{"formula": "fluorinated monoclinic HfO2(001), with 7.6 bridging F per nm², then modified (added HF: 0.9 per nm²)", "case": "recoil ejection of HfF from the surface, single trajectory, 14.12 eV kick to the whole HfF group along the outward normal (4 Hf-O and 2 Hf-F surface bonds, Hf 1.74 Å below the topmost atom), 1.06 nm² cell at 0 K, fragment taken as the kicked atoms with the ligands they carried, less any lost on the way", "xc": "r²SCAN molecular dynamics", "remark": "may be off, as the trajectory didn't conserve energy well", "restoring (binding) force on the ejecting fragment at 14.8 fs [eV/Å]": 4.16, "restoring (binding) force on the ejecting fragment at 29.8 fs [eV/Å]": 4.23, "restoring (binding) force on the ejecting fragment at 46.3 fs [eV/Å]": 5.05, "restoring (binding) force on the ejecting fragment at 64.3 fs [eV/Å]": 4.80, "restoring (binding) force on the ejecting fragment at 88.3 fs [eV/Å]": 4.36, "restoring (binding) force on the ejecting fragment at 119.8 fs [eV/Å]": 1.07}